DFT results

* nitrogen diffusion in bulk body-centered cubic tungsten: r²SCAN (remark: this method missed its lab check) energy of the substitutional N above the most stable state of N there 0.93 eV, energy of the interstitial N above the most stable state of N there 0.00 eV